{"formula": "SrRh₂As₂", "sg": "P3₂21", "xc": "PET-MAD-S 1.6 (machine-learned potential)", "bulk modulus K [GPa]": 99}